Computed values

Ca2CdO3 (space group Immm, no. 71) by r2SCAN → electron mass parallel to the a-axis 0.36 mₑ, conduction-band effective mass along c 0.36 mₑ, electron m* (∥ b) 0.40 mₑ
Ag2AtF·H2O (space group P2_1, no. 4) by r²SCAN+rVV10 → electron m* (∥ b) 0.14 mₑ, effective electron mass at 14° to the a direction 0.20 mₑ, electron effective mass me* at 14° from the (001) normal 0.42 mₑ
C20H14N2O2 (space group P21/c) by r²SCAN+rVV10 → electron m* (∥ b) 2.9 mₑ, electron mass 5° off the c-axis 9.2 mₑ
Cs3Sc2NpS6 (space group C2/m, no. 12) by r²SCAN+rVV10 → electron m* (∥ b) 0.51 mₑ, electron effective mass perpendicular to the bc plane 0.54 mₑ, conduction-band effective mass along c 0.71 mₑ
Li3MnTi2S6 (space group C2/m) by r2SCAN → effective electron mass at 2° to the a direction 0.63 mₑ, electron m* (∥ b) 2.1 mₑ, electron effective mass me* at 2° from the (001) normal 11 mₑ
Ba3HoInS6 (space group R-3c, no. 167) by r²SCAN+rVV10 → ab-plane effective electron mass 1.2 mₑ, conduction-band effective mass along c 0.40 mₑ
T-La2CuO4 (space group I4/mmm, no. 139) by r2SCAN → ab-plane effective electron mass 1.1 mₑ
NaCd2Zn2As3 (space group R-3m, no. 166) by r2SCAN → ab-plane effective electron mass 0.036 mₑ, conduction-band effective mass along c 0.12 mₑ